r2SCAN+rVV10 predicts that a polar o-phase (Pca21) Hf₀.₅Zr₀.₅O₂ (001) film with 6 layers of metal ions and vacuum on both sides (polar axis c, Hf and Zr in alternate planes, 1×2 cell, with 2 × (OH⁻ added on the positive face and H⁺ added on the negative face), doped with 1 N for O and 1 F for O per 53 Å² cell, dopants in the outermost cation layer at the polarization's negative face) (remark: not checked against measurements) has a shortest distance from F to N of 4.58 Å and a mean change in the bond vectors far from the dopants of 0.00 Å.